First-principles data

Within DFT (LDA), C54 TiGe2 in Fddd is found to have a bulk modulus B of 134 GPa.
Na2Si2O5 in Pbcm was studied in DFT-r2SCAN, where its bulk modulus B equals 59 GPa.